First-principles data

Task: estimate the r²SCAN result for As2 O7 Sr1 Zn1 (P21/c, no. 14).
Answer: density of states effective mass for electrons 0.44 mₑ, conduction band effective density of states Nc at 300 K 7.4e+18 cm^-3, energy separation between the two lowest conduction bands 0.81 eV, mh 14 mₑ, m*_DOS,h 10 mₑ and effective density of states for holes at T = 300 K 8.1e+20 cm^-3

Task: estimate the r²SCAN result for B2 O25 S6 Zn4 (P-3, no. 147).
Answer: density of states effective mass for electrons 0.59 mₑ, conduction band effective density of states Nc at 300 K 1.1e+19 cm^-3, energy separation between the two lowest conduction bands 1.19 eV, mh 12 mₑ, m*_DOS,h 15 mₑ and effective density of states for holes at T = 300 K 1.5e+21 cm^-3

Q: What does r2SCAN+rVV10 give for As1 Cs3 O3 S1 (P21/m, no. 11)?
A: The density of states effective mass for electrons is 0.46 mₑ, the conduction band effective density of states Nc at 300 K is 7.7e+18 cm^-3, the energy separation between the two lowest conduction bands is 0.84 eV, the mh is 7.8 mₑ, the m*_DOS,h is 6.5 mₑ and the effective density of states for holes at T = 300 K is 4.2e+20 cm^-3.

Task: estimate the r²SCAN result for Ce1 O7 Pa2 (R-3m, no. 166).
Answer: density of states effective mass for electrons 19 mₑ, conduction band effective density of states Nc at 300 K 2.1e+21 cm^-3, energy separation between the two lowest conduction bands 0.00 eV, mh 4.4 mₑ, m*_DOS,h 15 mₑ and effective density of states for holes at T = 300 K 1.5e+21 cm^-3